Calculated properties

Crystal, Case, Functional, Remark, Result
a-In–Ga–Zn–O with cation ratio In:Ga:Zn = 10:1:1, "O atom (bonded to 2 In, 1 Ga and 1 Zn; 3.21 Å from the defect) at an O vacancy (charge +2; the missing O was bonded to 2 In and 1 Zn; nearest metals Zn at 1.7 Å, In at 2.5 Å, In at 2.6 Å, In at 3.4 Å and In at 3.5 Å)", r2SCAN, such values missed their lab check; a learned potential made the glass, C_Q (e²qQ/h) of ¹⁷O -3.33 MHz; EFG asymmetry parameter η 0.39
"fluorinated wurtzite ZnO(10-10), with 11.9 F per nm²", "ligand transfer F* + TiBr4 → Br* + TiFBr3, which hands Br to a top Zn atom (originally bonded to 4 F and 1 O), 1.34 nm² cell", rev-vdW-DF2//r²SCAN+rVV10, "not checked against measurements; a ligand has nearly transferred in the adsorbed state; the surface is metastable, as it has a lower form", "pre-reaction adsorption energy, negative for a bound state -0.98 eV"
unpassivated (0001) face of hexagonal La2O3, "ordered monolayer of the sulfonic acid C8H18O3S (R-SO3H → RSO3* + H*, R = octyl, H* on a surface anion)", BEEF-vdW on rev-vdW-DF2 geometries, "this kind of calculation missed its lab check; at one density or more, includes a rearrangement of the surface", "most favourable monolayer density in terms of energy per molecule (of 2.99, 3.74 and 4.99) 2.99 molecules/nm²"
pristine ruthenium (0001) substrate, "N atom (bonded to 2 C and Ta, and to Ru of the surface; one of 3 alike) of intact adsorbed Ta(NMe2)5, θ = 0.99 nm⁻²", r²SCAN ΔSCF on r²SCAN+rVV10 geometries, "not checked against measurements; at best metastable, as a reacted form is lower", "core-level N 1s binding-energy shift (relative to N bonded to 2 C and Ta in gaseous Ta(NMe2)5, a mean over 5 such atoms, after adding the adsorbate-free surface's work function) 0.52 eV; initial-state part of the N 1s shift (relative to N bonded to 2 C and Ta in gaseous Ta(NMe2)5, a mean over 5 such atoms, after adding the adsorbate-free surface's work function) 2.72 eV; final-state (screening) part of the N 1s shift (relative to N bonded to 2 C and Ta in gaseous Ta(NMe2)5, a mean over 5 such atoms, after adding the adsorbate-free surface's work function) -2.20 eV"